Computed values

single Cu atom adsorbed at an A-type, square-microfaceted step of Zr(0001) by PBEsol → distance to the nearest Zr atom at the step's foot 2.64 Å, absolute Hirshfeld spin moment at the foot of the step 0.00 μ_B